DFT results

Si(111) terminated with one H per outermost Si atom, etch step H2O2(g) → H2O (near the surface, with no covalent bond to it) + O (on its neighbour Si and the site's own Si), with the surface's Si-Si (the named bond) parted (the first reaction of H2O2 near the Si-Si back bond of (*Si)3SiF), periodic surface cell, 1.15 nm² in area; r2SCAN+rVV10; O–O distance at the saddle point, bond broken by the reaction 1.62 angstrom; minimum possible magnitude of the TS imaginary frequency 265 1/cm